DFT results

Calculations on a Ga atom (with a share of the trapped electrons; neighbours O at 1.86 and 1.98 Å; H at 1.63 Å; nearest metal Ga at 2.56 Å; 1.62 Å from the defect) at an O vacancy with one H 2.9 Å away (charge -1; as H on metal; the missing O was bonded to 3 Ga; the metals nearest to the vacant site are Ga at 1.5 Å, Ga at 1.6 Å, Ga at 2.1 Å, Ga at 3.1 Å and Ga at 3.5 Å) in amorphous ternary oxide containing gallium and zinc in a mole ratio of 5 to 1 with HSE06 ΔSCF on r2SCAN geometries (remark: not checked against measurements; a learned potential made the glass; metals trap two of the electrons; without the cell's charged background, about 0.2 eV higher per unit of positive charge) yield a core-level Ga 2p binding-energy shift (relative to its element's mean in the defect-free film) of -0.63 eV.

Calculations on a Ga atom (with a share of the trapped electrons; neighbours O at 1.85, 1.92 and 1.94 Å; nearest metal Ga at 2.47 Å; 3.11 Å from the defect) at interstitial H (charge -1; as a hydroxyl; nearest metals Ga at 2.6 Å, In at 2.7 Å, Ga at 2.8 Å, Ga at 3.1 Å and Ga at 3.2 Å) in amorphous ternary oxide containing indium and gallium in a mole ratio of 1 to 5 with r2SCAN ΔSCF (remark: not checked against measurements; a learned potential made the glass; metals trap two of the electrons, and in HSE06 such forms are almost never as stable as charge +1; includes a lasting rearrangement of the glass; without the cell's charged background, about 0.2 eV higher per unit of positive charge) yield a core-level Ga 2p binding-energy shift (relative to its element's mean in the defect-free film) of -0.42 eV.

With HSE06 ΔSCF on r2SCAN geometries, we obtain for a Ga atom (with a share of the trapped electrons; neighbours O at 1.89, 1.89 and 1.96 Å; nearest metal Ga at 2.66 Å; 1.53 Å from the defect) at an O vacancy (charge 0; the missing O was bonded to 3 Ga; nearest metals Ga at 1.5 Å, Ga at 1.6 Å, Ga at 2.4 Å, In at 3.4 Å and Ga at 3.4 Å) in amorphous ternary oxide containing indium and gallium in a mole ratio of 1 to 1 (remark: not checked against measurements; a learned potential made the glass) a core-level Ga 2p binding-energy shift (relative to its element's mean in the defect-free film) of -0.42 eV.

With HSE06 ΔSCF on r2SCAN geometries, we obtain for a Ga atom (neighbours O at 1.81, 1.84, 1.84 and 1.94 Å; nearest metal Ga at 2.71 Å; 2.72 Å from the defect) at an O vacancy (charge +2; the missing O was bonded to 2 Ga and 1 Zn; nearest metals Zn at 2.2 Å, In at 2.5 Å, Ga at 2.7 Å, Ga at 3.0 Å and Zn at 3.2 Å) in amorphous In-Ga-Zn-O (In:Ga:Zn = 2:3:1) (remark: not checked against measurements; a learned potential made the glass; without the cell's charged background, about 0.2 eV higher per unit of positive charge) a core-level Ga 2p binding-energy shift (relative to its element's mean in the defect-free film) of 0.51 eV.

With HSE06 ΔSCF on r2SCAN geometries, we obtain for a Ga atom (with a share of the trapped electrons; neighbours O at 1.89, 1.95 and 1.98 Å; nearest metal Ga at 2.64 Å; 1.38 Å from the defect) at an O vacancy (charge 0; the missing O was bonded to 3 Ga; nearest metals Ga at 1.4 Å, Ga at 1.5 Å, Ga at 2.8 Å, Ga at 3.4 Å and Ga at 3.6 Å) in amorphous ternary oxide containing gallium and zinc in a mole ratio of 2 to 1 (remark: not checked against measurements; a learned potential made the glass; includes a lasting rearrangement of the glass) a core-level Ga 2p binding-energy shift (relative to its element's mean in the defect-free film) of -0.16 eV.

With LAK ΔSCF on r2SCAN geometries, we obtain for a Ga atom (with a share of the trapped electrons; neighbours O at 1.88, 1.88 and 1.97 Å; nearest metal Ga at 2.45 Å; 3.74 Å from the defect) at interstitial H (charge -1; as a hydroxyl; nearest metals Ga at 2.3 Å, Ga at 2.5 Å, Ga at 2.7 Å, Ga at 2.8 Å and Ga at 3.0 Å) in Ga2O3 (amorphous) (remark: not checked against measurements; a learned potential made the glass; metals trap two of the electrons; includes a lasting rearrangement of the glass; without the cell's charged background, about 0.2 eV higher per unit of positive charge) a core-level Ga 2p binding-energy shift (relative to its element's mean in the defect-free film) of -0.47 eV.